DFT results

* CuTl5Se8 in P-42m: PET-MAD-S 1.6 (machine-learned potential) (remark: without LO-TO splitting) highest phonon wavenumber at q = 0 (without LO–TO splitting) 196 cm^-1
* InCu₃O₂ in R3̄m, at 10 GPa: r2SCAN meta-GGA cell volume per atom 13.8 Å^3/atom
* Ni₄Ta₂O₉ in P3̄c1: r2SCAN meta-GGA largest atomic spin magnetic moment 1.670 Bohr magnetons
* PtCoB₂ in I4̄m2, at the lattice parameters of FeCoB₂: DFT (PBE) mean distance to the closest neighbouring atom 1.900 Å, mean Pt-site bond distance (CN = 7) 2.235 Å
* PbCd₆HgSe₈ in Pm, under biaxial strain of +1.5% in the (001) plane: DFT (PBEsol) E_strain 2.290 meV per atom, mean in-plane normal stress in the tension-positive convention 0.895 GPa
* tetragonal KNbO₃: BLYP theoretical energy band gap 1.63 eV
* ZrVSi₂ in Immm: PET-MAD-S 1.6 (machine-learned potential) cell volume per atom 15.7 Å^3/atom
* ThRu₂ in Fd3̄m: PET-OMat-S (machine-learned potential) K_0 163 GPa